DFT results

According to rev-vdW-DF2, Mg3N6NbTa2 (C2/m, #12) (remark: doubtful: it includes the strain energy of another functional's geometry) has an E_mix (ref. MgTaN2 and MgNbN2, both R-3m) of -6.233 meV/atom.